- AlB2FeRe4 (space group P-6m2), (0001) face: r²SCAN surface energy γ 2.30 J m⁻²